Within r2SCAN+rVV10, a surface Mo atom (bonded to 10 Mo, and to C and Ga of the adsorbate; 0.1 Å above the adsorbate-free surface's top heavy atom) beside reacted GaMe3 (split into CH3Ga (on Mo) and 2 × CH3 (on Mo)) on clean Mo(110) (adsorbed at an areal density of 0.89/nm²) (remark: other products may be lower) is found to have a shortest Mo–Mo bond of 2.70 Å, a maximum Mo–Mo bond length of 3.18 Å, a Mo(surface)-C(adsorbate) bond distance of 2.47 Å and a Mo(surface)-Ga(adsorbate) bond distance of 3.09 Å.

Within ωB97M-V/SMD//B3LYP-D4, the aqueous cleavage of the Si-O bond of Si(CH3)2-O in the ring Si(CH3)2O(SiH2O)2 (a cluster model of a low-k organosilicate) by F⁻ (associative pathway, 3 additional explicit waters, etchant concentration 1 mol/L) (remark: this method missed its lab check) is found to have a contribution of the gas-phase electronic energy to Δ‡G at T = 25 °C of -79.9 kJ mol⁻¹, an implicit solvation term in ΔG‡ (25 °C) of 71.6 kJ mol⁻¹, a ΔZPE‡ at 25 °C of 12.8 kJ mol⁻¹, a thermal contribution to the activation enthalpy (excluding zero-point energy) at 25 °C of -3.2 kJ mol⁻¹ and a −TΔS contribution to ΔG‡ at 25 °C of 62.9 kJ mol⁻¹.

the dipolar dissociation (DD) channel e⁻ + CH₂I → H⁻ + [CHI]⁺ + e⁻ (gas phase) was studied in B2GP-PLYP-D3(BJ)//ωB97X-D3(BJ) (remark: not checked against measurements), where its reaction threshold energy from thermochemistry at 0 K equals 12.39 eV.

The etch step CCl4(g) → CCl (on 4 Ta) + 3 Cl (each on 3 Ta) (CCl4 breaking its C-Cl bond) on clean Ta(110) (periodic surface cell, 1.23 nm² in area) was studied in RPBE//r2SCAN+rVV10 (remark: not checked against measurements), where its energy change from the separated reactants to the product equals -8.83 eV.

Within transition-state theory on r2SCAN+rVV10 (no better than guessing on published processes), the initial uptake of MoCl5 after the inhibitor p-toluidine (100 Pa; a layer with a one-molecule gap in each cell wherever it stays) on adsorbate-free Mo(110) against non-crystalline Si₃N₄ with 4.3 NH₂ and 4.3 NH per square nanometre (under 10 Pa of precursor) (remark: this method missed its lab check on sticking probabilities; first steps on ideal surfaces, not a film's selectivity; one patch of a glass that a learned potential made; the slab has a lower form; this approach missed its lab check on selectivity; uptake on Mo(110) may be too high; uptake on Si3N4 may be too high) is found to have a log10 of the uptake selectivity for Mo(110) over Si₃N₄ (ratio of rates) at 250 °C of 0.0, a log10 of the uptake selectivity for Mo(110) over Si₃N₄ (ratio of rates) at 400 °C of 0.1 and a log10 of the uptake selectivity for Mo(110) over Si₃N₄ (ratio of rates) at 550 °C of 0.5.

An O atom (neighbours Ga at 1.88 Å (which has 4 O), Zn at 2.04 Å (4 O), In at 2.11 Å (5 O), Zn at 2.37 Å (4 O); 2.05 Å from the defect) at an O vacancy (charge +2; the missing O was bonded to 2 In and 2 Zn; nearest metals Zn at 2.1 Å, In at 2.3 Å, In at 2.4 Å, Zn at 2.6 Å and Ga at 3.2 Å) in am-InGaZnO₄ was studied in r2SCAN with half a core hole (remark: such values missed their lab check; a learned potential made the glass), where its O K-edge onset energy relative to that of the same atom in the defect-free cell equals -0.35 eV and its O K-edge absorption centroid shift relative to the same atom without the defect equals -0.51 eV.

An O atom (neighbours Ga at 1.82 Å (which has 4 O), Ga at 1.86 Å (3 O), Zn at 2.00 Å (4 O); 2.72 Å from the defect) at an O vacancy (charge +1; the missing O was bonded to 2 Ga and 1 Zn; nearest metals Ga at 1.9 Å, Zn at 2.3 Å, Ga at 2.4 Å, Ga at 2.9 Å and Ga at 3.3 Å) in amorphous Ga-Zn oxide (Ga:Zn = 2:1) was studied in r²SCAN (remark: not checked against measurements; a learned potential made the glass; this form is never the stable one in HSE06), where its contact hyperfine parameter for O-17 equals -75.0 MHz, its smallest-magnitude principal value of the ¹⁷O hyperfine tensor equals -62.0 MHz, its ¹⁷O hyperfine principal value (intermediate in magnitude) equals -62.0 MHz and its ¹⁷O hyperfine coupling Azz (largest-magnitude principal value) equals -101 MHz.

Within r2SCAN on HSE06 geometries, F on C's site in C (space group Fd-3m) (charge -2, spin 1/2, about Cs symmetry, nucleus: C with 4 C at 1.53 to 1.55 Å, 2.33 Å from the atom with the most spin, mean of 2 alike) (remark: in a test radical the isotropic part was over 25% off the all-electron value) is found to have a ¹³C Fermi contact term a of 33.7 MHz and an axial component b of the carbon-13 hyperfine tensor (A∥ = a + 2b) of 3.22 MHz.